[r2SCAN+rVV10] 3-atom Sn cluster on the Co(0001) surface, not reacted with the substrate (remark: this method missed its lab check): energy of the heaped or upright form less the flat-lying form = 1.73 eV
[rev-vdW-DF2] a 5-atom Au cluster on monolayer WSe2, unreacted with the surface (remark: the same calculation in r2SCAN+rVV10 missed its lab check; the program warned about an electronic state; the flat form isn't level): energy of the heaped or upright form less the flat-lying form = -0.10 eV